Simulation summary

Compound, Space group, Theory, K0 [GPa]
Tl2CuAsO4, "P21, no. 4", r²SCAN, 21
Ba2AgWO6, "I4/m, no. 87", r²SCAN, 118
cubic perovskite BaCrO3, "Pm-3m, no. 221", r²SCAN, 180
Ni8Pd, I4/mmm, r²SCAN, 214
Bi2HgO4, "P-1, no. 2", r2SCAN+rVV10, 40
Zr2O3, "P-3m1, no. 164", r²SCAN, 238
Sc2HfC2I, "P63/mmc, no. 194", r²SCAN, 114
MoGa2, "Fddd, no. 70", r²SCAN, 161
Cs3FeMo2(SO4)6, "P-3, no. 147", r2SCAN+U, 28
LiBi2Te4, R-3m, r2SCAN+rVV10, 34
Ti2MoTe2S4, "P21/m, no. 11", r2SCAN+rVV10, 40
CaScO2, "R-3m, no. 166", r²SCAN, 153